Calculated properties

Task: estimate the DFT (r2SCAN) result for ScAg2Al in Fm-3m.
Answer: spectral position of the reflectivity minimum 490 nm and reflectance at the local minimum of the reflection spectrum 36 %

Task: estimate the DFT (r2SCAN) result for SrAgZnAl₂ in Imm2, #44.
Answer: spectral position of the reflectivity minimum 500 nm and reflectance at the local minimum of the reflection spectrum 48 %

Q: What does DFT (r2SCAN) give for NiCuSi in P63/mmc?
A: The spectral position of the reflectivity minimum is 650 nm and the reflectance at the local minimum of the reflection spectrum is 47 %.

Task: estimate the DFT (r2SCAN) result for Sc₃Ir₂Zn in Cmmm, #65.
Answer: spectral position of the reflectivity minimum 390 nm and reflectance at the local minimum of the reflection spectrum 34 %

Q: What does DFT (r2SCAN) give for Ti₄C₂SbTe in P-6m2, #187?
A: The spectral position of the reflectivity minimum is 430 nm and the reflectance at the local minimum of the reflection spectrum is 39 %.

Q: What does DFT (r2SCAN) give for TbAuIn in P-62m, #189?
A: The spectral position of the reflectivity minimum is 500 nm and the reflectance at the local minimum of the reflection spectrum is 45 %.

Q: What does DFT (r2SCAN) give for Sr2AgGe2 in C2/m?
A: The spectral position of the reflectivity minimum is 610 nm and the reflectance at the local minimum of the reflection spectrum is 38 %.

Q: What does r2SCAN+rVV10 give for NaCl-type PrP?
A: The spectral position of the reflectivity minimum is 530 nm and the reflectance at the local minimum of the reflection spectrum is 32 %.

Q: What does DFT (r2SCAN) give for IrAsO₄ in I4₁md, #109?
A: The spectral position of the reflectivity minimum is 640 nm and the reflectance at the local minimum of the reflection spectrum is 21 %.

Q: What does DFT (r2SCAN) give for La6NiIr2Pt in R3?
A: The spectral position of the reflectivity minimum is 540 nm and the reflectance at the local minimum of the reflection spectrum is 44 %.

Task: estimate the DFT (r2SCAN) result for Er₃Rh₃Ga₈ in Immm, #71.
Answer: spectral position of the reflectivity minimum 480 nm and reflectance at the local minimum of the reflection spectrum 48 %

Q: What does DFT (r2SCAN) give for SrCoAl6 in P4/mmm?
A: The spectral position of the reflectivity minimum is 730 nm and the reflectance at the local minimum of the reflection spectrum is 40 %.

Task: estimate the DFT (r2SCAN) result for NbAu4 in I4/mmm.
Answer: spectral position of the reflectivity minimum 480 nm and reflectance at the local minimum of the reflection spectrum 46 %

Task: estimate the DFT (r2SCAN) result for CaAuGe in Pnma, #62.
Answer: spectral position of the reflectivity minimum 650 nm and reflectance at the local minimum of the reflection spectrum 42 %

Q: What does DFT (r2SCAN) give for Mg₆ZrBi in Amm2, #38?
A: The spectral position of the reflectivity minimum is 560 nm and the reflectance at the local minimum of the reflection spectrum is 61 %.

Task: estimate the DFT (r2SCAN) result for CaAg₂TeS₄ in Imma, #74.
Answer: spectral position of the reflectivity minimum 630 nm and reflectance at the local minimum of the reflection spectrum 42 %